First-principles data

Calculations on AgZnIn₄ [I422, no. 97] with r2SCAN meta-GGA yield a ρ of 7.91 g/cm^3, a formation energy ΔEcp relative to the most competing phases of 35 meV per atom, a crystal binding energy relative to isolated atoms of 2.33 eV atom⁻¹ and a total density of states (TDOS) at EF of 0.35 per eV per atom.
Calculations on Mg₆NiPd₅ [P3̄m1, no. 164] with r2SCAN meta-GGA yield a ρ of 6.62 g/cm^3, a formation energy ΔEcp relative to the most competing phases of 20 meV per atom, a crystal binding energy relative to isolated atoms of 3.56 eV atom⁻¹ and a total density of states (TDOS) at EF of 0.43 per eV per atom.
With r2SCAN+U, we obtain for FeRhO₃ [R3̄, no. 148] a ρ of 6.57 g/cm^3 and a formation energy ΔEcp relative to the most competing phases of 45 meV per atom.
Calculations on Nb₂V₄O₉ [P3̄c1, no. 165] with r2SCAN+U yield a ρ of 5.40 g/cm^3 and a formation energy ΔEcp relative to the most competing phases of 31 meV per atom.